DFT results

| compound | system | functional | remark | result |
|---|---|---|---|---|
| amorphous indium-gallium oxide (1:2 In:Ga) | O atom (of a hydroxyl; neighbours Ga at 1.86 Å (which has 5 O), In at 2.28 Å (5 O); H at 0.973 Å; 0.97 Å from the defect) at interstitial H (charge +1; as a hydroxyl; nearest metals Ga at 2.5 Å, In at 2.9 Å, In at 2.9 Å, Ga at 3.0 Å and Ga at 3.2 Å), 1 eV broadening, energies calibrated against the measured ZnO peak | LAK with a full core hole on r²SCAN geometries | not checked against measurements; a learned potential made the glass; the structure isn't a minimum in HSE06 | σ_peak (O K-edge absorption, 1st of 2 peaks) 1.43 Mb; O K-edge XANES peak height (absolute cross section, 2nd of 2 peaks) 0.68 Mb |
| amorphous indium gallium zinc oxide with an atomic ratio of In:Ga:Zn = 2:3:1 | O atom (neighbours Ga at 1.79 Å (which has 4 O), In at 2.06 Å (6 O)), melt-quench model no. 2, without defects, 1 eV smearing, energy calibration from the experimental ZnO peak position | r²SCAN with half a core hole | not checked against measurements; a learned potential made the glass | σ_peak (O K-edge absorption, 1st of 2 peaks) 1.07 Mb; O K-edge XANES peak height (absolute cross section, 2nd of 2 peaks) 1.02 Mb |
| amorphous indium-zinc oxide (1:2 In:Zn) | O atom (neighbours Zn at 1.97 Å (which has 4 O), Zn at 2.05 Å (4 O), Zn at 2.07 Å (5 O), In at 2.10 Å (6 O)), melt-quench model no. 5, without defects, 1 eV smearing, energy calibration from the experimental ZnO peak position | r²SCAN with half a core hole | not checked against measurements; a learned potential made the glass | σ_peak (O K-edge absorption, 1st of 3 peaks) 1.13 Mb; O K-edge XANES peak height (absolute cross section, 2nd of 3 peaks) 0.91 Mb; O K-edge NEXAFS cross section at the 3rd of 3 maxima 0.43 Mb |
| amorphous indium gallium zinc oxide with an atomic ratio of In:Ga:Zn = 1:1:2 | O atom (neighbours Ga at 1.88 Å (which has 4 O), Zn at 2.06 Å (4 O), In at 2.15 Å (6 O), In at 2.44 Å (6 O)), melt-quench model no. 5, without defects, 1 eV smearing, energy calibration from the experimental ZnO peak position | r²SCAN with a full core hole | not checked against measurements; a learned potential made the glass | σ_peak (O K-edge absorption, 1st of 2 peaks) 1.27 Mb; O K-edge XANES peak height (absolute cross section, 2nd of 2 peaks) 0.90 Mb |
| amorphous indium gallium zinc oxide with an atomic ratio of In:Ga:Zn = 3:2:1 | O atom (neighbours Zn at 1.93 Å (which has 4 O), Zn at 1.96 Å (5 O), Zn at 1.97 Å (4 O), In at 2.08 Å (5 O)), melt-quench model no. 3, without defects, 1 eV smearing, energy calibration from the experimental ZnO peak position | r²SCAN with half a core hole | not checked against measurements; a learned potential made the glass | σ_peak (O K-edge absorption, 1st of 3 peaks) 1.13 Mb; O K-edge XANES peak height (absolute cross section, 2nd of 3 peaks) 0.98 Mb; O K-edge NEXAFS cross section at the 3rd of 3 maxima 0.41 Mb |
| amorphous indium gallium zinc oxide with an atomic ratio of In:Ga:Zn = 1:4:1 | O atom (neighbours Ga at 1.80 Å (which has 4 O), Zn at 1.91 Å (4 O), In at 2.39 Å (5 O)), melt-quench model no. 8, without defects, 1 eV smearing, energy calibration from the experimental ZnO peak position | r²SCAN with half a core hole | not checked against measurements; a learned potential made the glass | σ_peak (O K-edge absorption, 1st of 4 peaks) 0.88 Mb; O K-edge XANES peak height (absolute cross section, 2nd of 4 peaks) 1.15 Mb; O K-edge NEXAFS cross section at the 3rd of 4 maxima 0.88 Mb; O K-edge absorption cross section at the 4th of 4 peaks 0.51 Mb |
| amorphous indium gallium zinc oxide with an atomic ratio of In:Ga:Zn = 3:1:2 | O atom (neighbours Zn at 1.95 Å (which has 4 O), Zn at 2.07 Å (4 O), In at 2.18 Å (5 O), In at 2.22 Å (5 O)), melt-quench model no. 6, without defects, 1 eV smearing, energy calibration from the experimental ZnO peak position | LAK with a full core hole on r²SCAN geometries | not checked against measurements; a learned potential made the glass | σ_peak (O K-edge absorption, 1st of 3 peaks) 0.92 Mb; O K-edge XANES peak height (absolute cross section, 2nd of 3 peaks) 0.72 Mb; O K-edge NEXAFS cross section at the 3rd of 3 maxima 0.41 Mb |
| amorphous In-Zn oxide (In:Zn = 5:1) | O atom (neighbours In at 2.14 Å (which has 6 O), In at 2.21 Å (5 O), In at 2.27 Å (5 O), In at 2.36 Å (5 O); 1.92 Å from the defect) at an O vacancy (charge +2; the missing O was bonded to 2 In and 1 Zn; nearest metals In at 1.9 Å, Zn at 2.0 Å, In at 2.2 Å, In at 3.0 Å and In at 3.2 Å), 1 eV broadening, energy scale calibrated to ZnO's measured peak | r²SCAN with half a core hole | not checked against measurements; a learned potential made the glass; the structure isn't a minimum in HSE06 | σ_peak (O K-edge absorption, 1st of 2 peaks) 1.53 Mb; O K-edge XANES peak height (absolute cross section, 2nd of 2 peaks) 0.86 Mb |
| amorphous InGaZnO4 of low density (5.24 g/cm³) | O atom (neighbours In at 2.05 Å (which has 4 O), In at 2.08 Å (5 O), In at 2.13 Å (6 O)), defect-free, quenched sample 8, 1 eV broadening, energy scale calibrated to ZnO's measured peak | r²SCAN with half a core hole | not checked against measurements; a learned potential made the glass | σ_peak (O K-edge absorption, 1st of 2 peaks) 1.06 Mb; O K-edge XANES peak height (absolute cross section, 2nd of 2 peaks) 0.94 Mb |
| amorphous gallium-zinc oxide (5:1 Ga:Zn) | O atom (neighbours Ga at 1.86 Å (which has 4 O), Ga at 1.90 Å (5 O), Ga at 2.13 Å (5 O), Zn at 2.15 Å (3 O); 3.45 Å from the defect) at an O vacancy (charge 0; the missing O was bonded to 2 Ga and 1 Zn; nearest metals Zn at 1.6 Å, Ga at 1.7 Å, Ga at 1.7 Å, Ga at 3.2 Å and Ga at 3.7 Å), 1 eV broadening, energies calibrated against the measured ZnO peak | r²SCAN with a full core hole | not checked against measurements; a learned potential made the glass | σ_peak (O K-edge absorption, 1st of 2 peaks) 1.20 Mb; O K-edge XANES peak height (absolute cross section, 2nd of 2 peaks) 0.86 Mb |
| amorphous indium-gallium oxide (1:5 In:Ga) | O atom (neighbours Ga at 1.84 Å (which has 4 O), Ga at 1.89 Å (4 O), Ga at 1.95 Å (5 O); 2.71 Å from the defect) at an O vacancy (charge 0; the missing O was bonded to 3 Ga; nearest metals Ga at 1.5 Å, Ga at 1.8 Å, Ga at 2.4 Å, Ga at 2.9 Å and In at 3.6 Å), 1 eV broadening, energies calibrated against the measured ZnO peak | LAK with a full core hole on r²SCAN geometries | not checked against measurements; a learned potential made the glass | σ_peak of the O K-edge absorption (single peak) 1.58 Mb |
| amorphous indium gallium zinc oxide with an atomic ratio of In:Ga:Zn = 2:1:3 | O atom (neighbours Zn at 1.94 Å (which has 5 O), Zn at 1.95 Å (4 O), Zn at 1.98 Å (4 O), Ga at 2.24 Å (5 O)), melt-quench model no. 5, without defects, 1 eV smearing, energy calibration from the experimental ZnO peak position | r²SCAN with a full core hole | not checked against measurements; a learned potential made the glass | σ_peak (O K-edge absorption, 1st of 2 peaks) 1.35 Mb; O K-edge XANES peak height (absolute cross section, 2nd of 2 peaks) 0.55 Mb |
| amorphous indium-gallium oxide (2:1 In:Ga) | O atom (neighbours Ga at 1.84 Å (which has 4 O), In at 2.19 Å (5 O), In at 2.44 Å (5 O), In at 2.44 Å (6 O); 2.33 Å from the defect) at an O vacancy (charge 0; the missing O was bonded to 2 In and 2 Ga; nearest metals Ga at 1.6 Å, In at 2.1 Å, Ga at 2.2 Å, In at 2.4 Å and Ga at 3.4 Å), 1 eV broadening, energies calibrated against the measured ZnO peak | LAK with a full core hole on r²SCAN geometries | not checked against measurements; a learned potential made the glass; the structure isn't a minimum in HSE06 | σ_peak (O K-edge absorption, 1st of 3 peaks) 0.90 Mb; O K-edge XANES peak height (absolute cross section, 2nd of 3 peaks) 0.83 Mb; O K-edge NEXAFS cross section at the 3rd of 3 maxima 0.41 Mb |
| amorphous In-Ga-Zn oxide (In:Ga:Zn = 2:2:1) | O atom (neighbours Ga at 1.86 Å (which has 4 O), Ga at 1.87 Å (4 O), In at 2.17 Å (6 O)), defect-free, quenched sample 8, 1 eV broadening, energy scale calibrated to ZnO's measured peak | LAK with a full core hole on r²SCAN geometries | not checked against measurements; a learned potential made the glass | σ_peak (O K-edge absorption, 1st of 2 peaks) 1.13 Mb; O K-edge XANES peak height (absolute cross section, 2nd of 2 peaks) 0.88 Mb |